Crystal & Symmetry & Method & Remark & Highest infrared-active longitudinal optical mode frequency [cm⁻¹] & expt. \\
\hline
TiS2 & P63mc & r2SCAN and r2SCAN+rVV10 & - & 397 & - \\
monoclinic magnesium ultraphosphate & P2$_{1}$/c & r²SCAN & - & 1424 & - \\
tetragonal GaGeMoO$_{6}$ & P4$_{2}$nm & r2SCAN+U and HSE06 & - & 812 & - \\
triclinic BaAl$_{2}$(P$_{2}$O$_{7}$)$_{2}$ & P$\bar{1}$ & r²SCAN & - & 1314 & - \\
rhombohedral lithium nitrate & R$\bar{3}$c & r²SCAN & - & 1501 & - \\
monoclinic Ag$_{3}$SiF$_{7}$ & Cm & r²SCAN & - & 787 & - \\
monoclinic cesium sodium hexacyanocobaltate(III) & P2$_{1}$/c & r²SCAN & - & 2186 & - \\
altaite (lead telluride) & - & r2SCAN and r2SCAN+rVV10 & - & 119 & zone-centre LO phonon 114 cm⁻¹ (unscreened LO frequency) \\
BaRu2O6 & P-31m & PBEsol+U & - & 648 & - \\
tetragonal holmium arsenate & I4$_{1}$/amd & r²SCAN & - & 940 & - \\
cubic strontium osmium hydride Sr$_{2}$OsH$_{6}$ & Fm$\bar{3}$m & r²SCAN & - & 1667 & - \\
rhombohedral yttrium silver titanium sulfide Y$_{3}$Ag$_{3}$TiS$_{8}$ & R$\bar{3}$m & r²SCAN & has imaginary modes & 320 & - \\
monoclinic Ga$_{3}$AsS$_{3}$ & Cm & r²SCAN & - & 419 & - \\
tetragonal Ba$_{2}$LaZn$_{2}$TaO$_{8}$ & P4/mmm & r²SCAN & - & 714 & - \\
rhombohedral lead sesquioxide & R$\bar{3}$ & r²SCAN & - & 541 & - \\
tetragonal Bi$_{2}$OS$_{2}$ & P4/nmm & r2SCAN and r2SCAN+rVV10 & - & 513 & - \\
tetragonal lithium hexafluorotitanate & P4$_{2}$/mnm & r²SCAN & - & 719 & - \\
SrGe(BO3)2 & R-3 & r²SCAN & - & 1405 & - \\
monoclinic NaNO & P2$_{1}$/c & r²SCAN & - & 1380 & - \\
monoclinic Sn$_{3}$GeO$_{5}$ & P2$_{1}$ & r²SCAN & - & 760 & - \\
monoclinic MgAu(SeO$_{3}$)$_{2}$ & C2/m & r2SCAN and HSE06 & - & 959 & - \\
rhombohedral calcium iridium fluoride CaIrF$_{6}$ & R$\bar{3}$ & r2SCAN and HSE06 & - & 652 & - \\
monoclinic sodium osmium oxide Na$_{5}$OsO$_{6}$ & C2/m & PBEsol+U & - & 696 & - \\
hexagonal Y$_{4}$MnOS$_{6}$ & P6$_{3}$mc & r2SCAN and HSE06 & - & 470 & - \\
K2MoO4 & C2/m & r²SCAN & - & 912 & - \\
WMoF6 & R-3 & r2SCAN+U and HSE06 & - & 619 & - \\
InAsSe3 & Cmc21 & r2SCAN and r2SCAN+rVV10 & - & 253 & - \\
triclinic copper indium selenide CuIn$_{3}$Se$_{5}$ & P1 & r2SCAN and r2SCAN+rVV10 & - & 241 & - \\
monoclinic silver manganese oxide AgMnO$_{2}$ & C2/m & r2SCAN+U and HSE06 & - & 703 & - \\
rhombohedral titanium ruthenium antimonide Ti$_{2}$Ru$_{3}$Sb$_{2}$ & R3m & r²SCAN & - & 308 & - \\
monoclinic Se$_{3}$S$_{2}$ & Cc & r2SCAN and r2SCAN+rVV10 & - & 424 & - \\
orthorhombic Ge(PO$_{4}$)F & Pnma & r²SCAN & - & 1224 & - \\